Simulation summary

At the PBE level, RbFeCl₃ in No. 44 shows a magnetic moment per atom of 0.00 μ_B/atom.
At the HSE06 level, MgZn3Se4 in P-43m shows a magnetic moment per atom of 0.00 μ_B/atom.
At the r2SCAN level, (H3O)H2SO4(HSO4)·H2O in P1 shows a magnetic moment per atom of 0.00 μ_B/atom.
At the PBE level, LaTeCl in No. 62 shows a magnetic moment per atom of 0.00 μ_B/atom.
According to PBE, Hf3Ir2 in P4/mbm has a magnetic moment per atom of 0.00 μ_B/atom.
According to HSE06, Li₂ZrF₆ in No. 162 has a magnetic moment per atom of 0.00 μ_B/atom.
At the PBE level, umangite (Cu₃Se₂) shows a magnetic moment per atom of 0.00 μ_B/atom.
At the r2SCAN level, AgAl(SeO₄)₂ in No. 12 shows a magnetic moment per atom of 0.00 μ_B/atom.
According to r2SCAN, Li₂AuBi in No. 164 has a magnetic moment per atom of 0.00 μ_B/atom.
At the r2SCAN level, ZrTaC₂ in No. 194 shows a magnetic moment per atom of 0.00 μ_B/atom.
According to r2SCAN+U, Li2FeO3 in C2 has a magnetic moment per atom of 0.00 μ_B/atom.
According to r2SCAN, RbKAgMgF₆ in No. 99 has a magnetic moment per atom of 0.00 μ_B/atom.
At the r2SCAN level, BaPb2F6 in P-3m1 shows a magnetic moment per atom of 0.00 μ_B/atom.
At the r2SCAN+rVV10 level, TaO₂F in No. 123 shows a magnetic moment per atom of 0.00 μ_B/atom.
At the PBE level, β-BaZrF₆ shows a magnetic moment per atom of 0.00 μ_B/atom.
At the r2SCAN level, MnOs in No. 141 shows a magnetic moment per atom of 0.00 μ_B/atom.